{"formula": "Mg3BN3", "sg": "#123", "case": "under biaxial strain of +1.5% in the (100) plane", "xc": "PET-MAD-S 1.6 (machine-learned potential)", "lowest optical phonon at the zone centre (negative if imaginary) [cm⁻¹]": 147.6}
{"formula": "PdPbI6", "sg": "#166", "xc": "LDA", "lowest optical phonon at the zone centre (negative if imaginary) [cm⁻¹]": -47.69}
{"formula": "MgScSn6", "sg": "P4/mmm", "xc": "PET-OMat-S (machine-learned potential)", "lowest optical phonon at the zone centre (negative if imaginary) [cm⁻¹]": 49.72}
{"formula": "Ir3Pt4Cu", "sg": "#123", "xc": "PBEsol", "lowest optical phonon at the zone centre (negative if imaginary) [cm⁻¹]": 50.49}
{"formula": "ordered TaPtGe0.5Si0.5", "sg": "#26", "xc": "MACE-MPA-0 (machine-learned potential)", "lowest optical phonon at the zone centre (negative if imaginary) [cm⁻¹]": 65.21}
{"formula": "WFeNi6", "sg": "P4/mmm", "xc": "PET-OMat-S (machine-learned potential)", "lowest optical phonon at the zone centre (negative if imaginary) [cm⁻¹]": 138.0}
{"formula": "PtInPb", "sg": "#129", "xc": "PET-OMat-S (machine-learned potential)", "lowest optical phonon at the zone centre (negative if imaginary) [cm⁻¹]": 46.86}
{"formula": "CdHfPd2", "sg": "#225", "xc": "LDA", "lowest optical phonon at the zone centre (negative if imaginary) [cm⁻¹]": 115.2}